First-principles data

crystal & space group & case & method & remark & result \\
\hline
Ni$_{2}$TaHf$_{2}$Si$_{3}$ & Cm & (001)-plane biaxial strain: -2.4%, cell clamped out of plane & GGA-PBEsol & - & density of states within about 0.4 eV of the Fermi level 0.417 states/eV per atom; mean in-plane stress, positive in tension -12.57 GPa \\
double perovskite Pb$_{2}$ScSbO$_{6}$ & - & - & HSEsol & - & calculated band gap 3.79 eV \\
Sn$_{2}$V$_{4}$Lu & Pnnm & - & GGA-PBE & - & largest spin moment on one atom 0.540 μB \\
Al$_{2}$LaGe$_{2}$ & P$\bar{3}$m1 & - & GGA-PBE & - & lowest optical phonon at the zone centre (negative if imaginary) 93.82 cm⁻¹ \\
NaBS$_{2}$ & Pmc2$_{1}$ & cell parameters taken from AgBS$_{2}$ & rev-vdW-DF2 & - & mean distance to the nearest neighbour 1.999 Å; mean distance from the Na site to its 5 nearest neighbours 2.633 Å \\
hexagonal EuIn₂As₂ & P6₃/mmc & uniaxial [1-100] strain of +2% & PBE+D3(BJ)+U & doubtful & density of states within about 0.2 eV of the Fermi level 0.011 states/eV per atom \\
VTa$_{2}$P$_{3}$ & P$\bar{6}$ & - & r²SCAN+rVV10 & - & density of states within about 0.2 eV of the Fermi level 0.478 states/eV per atom \\
ScAlN2 & P-6m2 & - & GW (G₀W₀@PBE) & - & calculated smallest direct gap 3.003 eV \\
Cu$_{2}$SrSb$_{2}$ & P4/nmm & (001)-plane biaxial strain: +1%, cell clamped out of plane & r²SCAN & - & mean distance to the nearest neighbour 2.802 Å; shortest distance from Sr to its first shell of neighbours 3.440 Å; longest distance from Sr to its first shell of neighbours 3.944 Å \\
bcc Tl & - & - & DFT-LDA & - & mean Fermi velocity 12.03 10⁵ m/s \\
ordered Sn$_{0.5}$Ge$_{0.5}$ & P6$_{3}$/mmc & - & WC & - & formation energy 0.15 eV per atom \\
Y$_{2}$O$_{3}$ & R$\bar{3}$c & -0.75% biaxial strain parallel to (0001) & GGA-PBEsol & doubtful & hole mass (harmonic mean over directions) 1.947 m_e \\
AlGaInSb$_{3}$ & P3m1 & +2.4% [11$\bar{2}$0] uniaxial strain & GGA-PBEsol & - & lattice constant a 4.434 Å; lattice constant c 10.80 Å; density 5.124 g/cm³; mean distance to the nearest neighbour 2.685 Å; shortest distance from Sb to its first shell of neighbours 2.645 Å; longest distance from Sb to its first shell of neighbours 2.820 Å \\
ordered MoS$_{0.5}$Se$_{1.5}$ & - & 2D sheet, isotropic in-plane strain of +0.8% & GLLB-SC & - & mean electron effective mass 0.45 electron masses \\
Au2ZnSnTe4 & I-42m & - & MACE-MPA-0 (machine-learned potential) & - & bulk modulus 40 GPa \\
MgZnS2 & Cm & +1.2% biaxial strain in the (001) plane & GGA-PBEsol & - & volume 21.1 Å³ per atom \\